Calculated properties

crystal & symmetry & theory & enthalpy of formation [eV per atom] \\
\hline
cubic La₄Ge₄O₅N₆ & P2₁3, no. 198 & DFT-PBEsol & -1.6 \\
hexagonal CsScSe₂ & P6₃/mmc, no. 194 & hybrid DFT (HSE06) & -1.8 \\
orthorhombic ZnSc₂Se₄ & Pnma, no. 62 & r2SCANh & -1.7 \\
cubic La₂Th₂O₇ & Fd3̄m, no. 227 & r2SCAN+rVV10 & -3.9 \\